First-principles data

According to r2SCAN meta-GGA, As replacing Te in HNa3Te (#221) (1 in every 8 substituted) (remark: doubtful) has a highest spin magnetic moment among all atomic sites of 0.614 Bohr magnetons.

At the HSE06 hybrid DFT level, the (10-11) face of Mg6Pt2Ag intermetallic (#164) (14.4 Å thick layer) (remark: doubtful: it includes the strain energy of another functional's geometry) shows a surface energy γ of 0.83 J m⁻².

According to DFT (PBEsol), a neutral Ge monovacancy (site 1 of 2) in yttrium iridium germanide YIr4Ge6 (#121) (33-atom host supercell) has a near-Fermi-level density of states (DOS, window half-width ≈ 0.4 eV) of 0.212 states/eV per atom.

According to HSE06 hybrid DFT, AlBaCaO6Ru (#216) (remark: not the ground state) has an elastic Debye temperature θD of 636.7 K.

According to r2SCAN meta-GGA, Sr replacing Ba in BaIn4Ga3 intermetallic (#123) (1 in every 4 substituted) has a substitution energy of 0.51 eV.

According to HSE06+D3(BJ), CNb2Se2 (#164) (remark: doubtful: it includes the strain energy of another functional's geometry) has a heat of formation of -0.92 eV per atom.

At the DFT (PBEsol) level, the (010) surface of TiTaAl4 (Cmcm) (6.1 Å film) shows a near-Fermi-level density of states (DOS, window half-width ≈ 0.2 eV) of 0.529 states/eV per atom.

At the r2SCAN meta-GGA level, Pb replacing In (site 1 of 2) in Sc12CuIn3 intermetallic (#123) (1 in every 6 substituted) (remark: doubtful: the average over energy may be far from the value at the Fermi level itself, and can even change the other way) shows a spin polarization ratio near the Fermi energy of 45.94 %.

At the HSE06 hybrid DFT level, the (100) face of CdS3Se2Zn4 (#119) (7.8 Å thick layer) shows an EA of 3.47 eV.

At the r²SCAN+D3(BJ)-ATM level, Rb substituting for Cs in CsKCl2F2 (I4mm) (1 in 5) shows a substitution energy of -0.07 eV.

According to vdW-DF-cx, K2LiNaO4Pb (#8) has an average electron effective mass of 0.40 m0.

At the mBJ level, Sb replacing Se (site 1 of 2) in Mg3Se2Te (#9) (1 in every 16 substituted) shows a net magnetic moment of the simulation cell (spin only) of 1 Bohr magnetons and a highest spin magnetic moment among all atomic sites of 0.283 Bohr magnetons.

At the r2SCAN meta-GGA level, the (0001) face of Zn2Al3 intermetallic (#164) (11.5 Å thick layer) shows an avg. NN distance rNN of 2.748 Å, a height difference between the highest and lowest nuclei in the film of 8.920 Å and a minimum distance between any two atoms of 2.730 Å.

According to HSE06 hybrid DFT, the (100) face of mercury zinc sulfide Hg4ZnS5 (#119) (4.1 Å thick layer) has an EA of 3.76 eV.

According to r2SCAN meta-GGA, Bi replacing Sn in lanthanum tin oxide La2SnO5 (#55) (1 in every 4 substituted) has a lattice parameter along the a axis of 6.582 Å, a unit-cell parameter b of 9.809 Å, a unit-cell edge length c of 3.430 Å, a ⟨dNN⟩ (dopant site, 6-fold coordination) of 2.282 Å and a relative change in mean atomic volume of 1.629 %.

At the HISS+SOC level, the barium bismuth sulfide Ba2Bi2S5 (#12) (remark: doubtful: the k-points may have missed a band edge, or a crossing of bands) shows a theoretical band gap Eg of 1.50 eV.